First-principles data

crystal  space group  system  functional  result  measured
Sr4Se3S  R-3m  -  AMSET without the carriers' screening of phonons (r2SCAN's bands fitted to HSE06's, with spin-orbit coupling)  AMSET hole drift mobility at T = 600 K 4 cm²/(V s); p-type PF_max (AMSET, 600 K) 2.4 μW/(cm K²); thermoelectric power from AMSET for 10¹⁹ holes/cm³ at 600 K 384 μV K⁻¹; p-type zT_max at 600 K for an assumed κ_lat 0.13; AMSET hole mobility along the second-best axis at 600 K 5 cm²/(V s); intrinsic hole–polar-phonon scattering rate at 600 K 418.3 per ps  -
HgGeSe  P21/m  -  G₀W₀@HSE06 with spin-orbit coupling  signed inversion gap at the G0W0 level (negative when bands are inverted) 0.25 eV; energy margin of the class assignment at the G0W0 level 0.25 eV  -
Sc5ZrN4  C2/m  -  r²SCAN  intrinsic (phonon-limited) resistivity along the easy transport direction at room temperature 19.58 μΩ·cm  -
Ga3AlP4  I-42m  -  TASK  calculated Eg^dir − Eg (TASK) 0.12 eV  -
TaVB3  Cmcm  (170) surface plane  r²SCAN  surface energy 2.73 J/m²  -
bcc V  -  (411) surface plane  r²SCAN  surface energy 2.84 J/m²  V (bcc, Im-3m): mean surface energy = 2.5 J/m²
SrCa3Si4  Pmm2  -  phonons alone in r2SCAN, at 300 K  electron MFP at room temperature from r²SCAN 8.4 nm  -
Na2Mn3O7  P-1  -  the spin-polarised Bethe-Salpeter equation (on G0W0's levels from HSE06)  lowest d–d excitation energy from the Bethe–Salpeter equation 2.25 eV  -